Calculated properties

| compound | space group | system | method | volume [Å³/atom] |
|---|---|---|---|---|
| Mo4TiSe8Te2 | P3m1 | - | r²SCAN+rVV10 | 21.8 |
| PbMgSSe | R-3m | R3m configuration, 12% heteroatomic pairs | GGA-PBEsol | 22.8 |
| Y2HfZrRh12 | I4/mmm | - | r²SCAN | 15.7 |
| Cr3Hf2Ta3C8 | P2/m | - | GGA-PBEsol | 10.3 |
| Ga4NP2As | P3m1 | - | SCAN | 18.5 |
| Pd6AuAl2 | Fmmm | - | GGA-PBEsol | 14.6 |
| PtCoNi | P3m1 | - | r²SCAN | 12.6 |
| V2CrRh5 | Amm2 | Amm2 configuration, 50% heteroatomic pairs | PET-OMat-S (machine-learned potential) | 13.6 |
| Cu2Ag | I4/mmm | - | PET-OMat-S (machine-learned potential) | 13.8 |
| PtNiAg2Al6 | Amm2 | - | r²SCAN | 15.0 |
| Ti6TaAl5 | P2/m | - | r²SCAN | 16.3 |
| HfRuRhIn | P42/mmc | - | r²SCAN | 16.5 |
| Al3PAsSb | P3m1 | - | PET-OMAD-S+D3(BJ) (machine-learned potential) | 23.2 |
| Cs2CaSnO4 | P1 | - | r²SCAN | 17.7 |
| Bi5As4Te | Immm | - | BEEF-vdW | 29.8 |
| LaPtPdIn2 | P4/nmm | - | GGA-PBEsol | 22.0 |